First-principles data

HSE06 run on cubic AgCo4Ta (F-43m, #216) (remark: doubtful: the cells may be in different spin or electronic states, so their differences needn't come from the stated change) finished: density of states within about 0.4 eV of the Fermi level = 0.544 states/eV per atom, spin polarisation near the Fermi level = -42.26 %, largest spin moment on one atom = 1.931 μB
HSEsol run on tetragonal In4Au3La (P4/mmm, #123), Cd substituting for Au (Cd_Au) (5-fold site), 1-in-12 replacement finished: density of states within about 0.4 eV of the Fermi level = 0.343 states/eV per atom
PBEsol run on tetragonal AgAuHf (I4mm, #107), neutral H at an interstitial site (H_i), 27-atom supercell finished: density of states within about 0.4 eV of the Fermi level = 0.409 states/eV per atom
rVV10 run on tetragonal Nb3Ti (P4/mmm, #123) finished: density of states within about 0.4 eV of the Fermi level = 1.575 states/eV per atom
HSE06 run on FeNi5W2 (I4/mmm) finished: density of states within about 0.4 eV of the Fermi level = 0.891 states/eV per atom
PBEsol run on orthorhombic RhW3B3 (Cmcm, #63), neutral antisite W on the Rh sublattice (W_Rh), 42-atom supercell finished: density of states within about 0.4 eV of the Fermi level = 0.393 states/eV per atom
r2SCAN+SOC run on Ru2Pt5AgAl7 (Cm) finished: density of states within about 0.4 eV of the Fermi level = 0.500 states/eV per atom
rev-vdW-DF2 run on orthorhombic Zn2MgCa5 (Fmmm, #69), neutral antisite Zn on the Mg sublattice (Zn_Mg), 32-atom supercell finished: density of states within about 0.4 eV of the Fermi level = 0.976 states/eV per atom
HSE06 run on tetragonal La2PAs (P4/mmm, #123), neutral P self-interstitial (P_i), 32-atom supercell finished: density of states within about 0.4 eV of the Fermi level = 0.129 states/eV per atom
PBEsol run on monoclinic Mo7TaN8 (Cm, #8) finished: density of states within about 0.4 eV of the Fermi level = 0.423 states/eV per atom
rVV10 run on monoclinic Ti2ZrHfSe8 (C2/m, #12) finished: density of states within about 0.4 eV of the Fermi level = 0.305 states/eV per atom, shear modulus (Hill average) = 22.82 GPa, Young's modulus (Hill average) = 56.71 GPa, Poisson's ratio (Hill average) = 0.243
r2SCAN+rVV10 run on tetragonal Ni7Pt2Fe3 (P4/mmm, #123), Co substituting for Ni (Co_Ni) (next to 4 Fe and 8 Ni), 1-in-28 replacement finished: density of states within about 0.4 eV of the Fermi level = 0.591 states/eV per atom, spin polarisation near the Fermi level = -57.79 %, net spin moment of the cell = 64.3 μB, largest spin moment on one atom = 3.345 μB
revTPSS run on Ca2IrRh3 (R-3m), neutral Rh-on-Ir antisite, 24-atom cell finished: density of states within about 0.4 eV of the Fermi level = 1.002 states/eV per atom
r2SCAN+rVV10 run on Heusler TiCo2Al (Fm-3m), Hg substituting for Al, 1 in 8 finished: density of states within about 0.4 eV of the Fermi level = 0.423 states/eV per atom, spin polarisation near the Fermi level = 58.18 %, net spin moment of the cell = 7.073 μB, largest spin moment on one atom = 0.818 μB
PBEsol+SOC run on orthorhombic In3CuLa (Fmm2, #42) finished: density of states within about 0.4 eV of the Fermi level = 0.354 states/eV per atom
r²SCAN run on tetragonal PdIrHf4 (P4/mcc, #124), Pt substituting for Pd (Pt_Pd), 1-in-4 replacement finished: density of states within about 0.4 eV of the Fermi level = 1.018 states/eV per atom
MS-PBEl run on tetragonal Pd5Y2Si2 (P4/mmm, #123) finished: density of states within about 0.4 eV of the Fermi level = 0.342 states/eV per atom
r²SCAN run on tetragonal ZnNbSc2 (P4/mmm, #123), Ti substituting for Nb (Ti_Nb), 1-in-8 replacement (remark: doubtful: the average over energy may be far from the value at the Fermi level itself, and can even change the other way) finished: density of states within about 0.4 eV of the Fermi level = 0.853 states/eV per atom
r2SCAN+SOC run on tetragonal Sn3In5 (P4/mmm, #123), Pb substituting for Sn (Pb_Sn) (site 1 of 2), 8.33% Pb doping (remark: doubtful) finished: density of states within about 0.4 eV of the Fermi level = 0.442 states/eV per atom
LDA run on rhombohedral CoIr (R3m, #160) (remark: not the ground state) finished: density of states within about 0.4 eV of the Fermi level = 1.376 states/eV per atom, spin polarisation near the Fermi level = -15.28 %, largest spin moment on one atom = 1.561 μB
HSE06 run on triclinic Ta2Cr2C3 (P-1, #2), W substituting for Ta (W_Ta), 1-in-10 replacement finished: density of states within about 0.4 eV of the Fermi level = 0.326 states/eV per atom
r²SCAN run on tetragonal Pt7Fe8Sb (I4/mmm, #139), middle impurity pair finished: density of states within about 0.4 eV of the Fermi level = 0.525 states/eV per atom, spin polarisation near the Fermi level = -51.35 %, net spin moment of the cell = 53.55 μB, largest spin moment on one atom = 3.231 μB, interaction energy of the pair (negative for attraction) = -0.085 eV
LDA run on hexagonal AuBaO2 (P63/mmc, #194), S substituting for O (S_O), 1-in-16 replacement finished: density of states within about 0.4 eV of the Fermi level = 1.100 states/eV per atom
r²SCAN run on orthorhombic Bi3In13 (Amm2, #38) finished: density of states within about 0.4 eV of the Fermi level = 0.458 states/eV per atom